Calculated properties

[optPBE-vdW] cubic CoFeGaRh [F-43m, no. 216], (110)-oriented surface, film thickness 6.2 Å: density of states within about 0.2 eV of the Fermi energy = 0.728 states/eV per atom, spin polarization P close to the Fermi level = -44.56 %, maximum site-projected spin moment = 2.969 Bohr magnetons
[LDA] orthorhombic MgNi2Zr [Amm2, no. 38], (010)-oriented surface, film thickness 8.4 Å: density of states within about 0.2 eV of the Fermi energy = 0.818 states/eV per atom
[r2SCAN+SOC] hexagonal CLa3Sb [P6_3/mmc, no. 194], (10-10)-oriented surface, film thickness 6.0 Å: density of states within about 0.2 eV of the Fermi energy = 1.079 states/eV per atom
[HSE06] hexagonal In2IrMg4Pt [P-6m2, no. 187], (11-20)-oriented surface, film thickness 6.9 Å (remark: doubtful): density of states within about 0.2 eV of the Fermi energy = 0.489 states/eV per atom
[HSEsol] tetragonal AlHf6Mo [I4/mmm, no. 139], (100)-oriented surface, film thickness 11.3 Å: density of states within about 0.2 eV of the Fermi energy = 0.643 states/eV per atom
[r2SCAN] monoclinic AgGeS2Se [C2/m, no. 12]: density of states within about 0.2 eV of the Fermi energy = 0.591 states/eV per atom
[r2SCAN] rhombohedral LaSSeY [R3m, no. 160], (11-20)-oriented surface, film thickness 8.0 Å: density of states within about 0.2 eV of the Fermi energy = 0.613 states/eV per atom
[PBEsol] orthorhombic CaGa2Ni [Cmcm, no. 63], (110)-oriented surface, film thickness 11.2 Å: density of states within about 0.2 eV of the Fermi energy = 0.511 states/eV per atom
[PBEsol] Ni6Zn2Ge, (10-10) film, about 12 Å thick (on the ordered crystal's own axes): density of states within about 0.2 eV of the Fermi energy = 0.854 states/eV per atom
[PBEsol] La3In2Ge [P-3m1], (10-10) surface, 4.7 Å film: density of states within about 0.2 eV of the Fermi energy = 1.205 states/eV per atom
[r2SCAN] orthorhombic Fe6Ni5Pd [Cmmm, no. 65], (010)-oriented surface, film thickness 15.9 Å: density of states within about 0.2 eV of the Fermi energy = 0.667 states/eV per atom, spin polarization P close to the Fermi level = -62.57 %, maximum site-projected spin moment = 3.268 Bohr magnetons
[HSE06] tetragonal AgAu2 [I4/mmm, no. 139]: density of states within about 0.2 eV of the Fermi energy = 0.196 states/eV per atom, Fermi-surface average of vF = 14.33 10⁵ m/s
[rev-vdW-DF2] tetragonal Hf2MgZr [P4mm, no. 99], (110)-oriented surface, film thickness 6.6 Å: density of states within about 0.2 eV of the Fermi energy = 1.395 states/eV per atom
[GAM] tetragonal Nb8W [I4/mmm, no. 139], (110)-oriented surface, film thickness 13.8 Å: density of states within about 0.2 eV of the Fermi energy = 1.337 states/eV per atom
[r2SCAN] TiPt2Cu [P4/mmm], (110) surface, 11.4 Å film: density of states within about 0.2 eV of the Fermi energy = 0.361 states/eV per atom
[r2SCAN+SOC] rock-salt InAs [Fm-3m], (001) surface, 11.3 Å film (remark: doubtful): density of states within about 0.2 eV of the Fermi energy = 0.493 states/eV per atom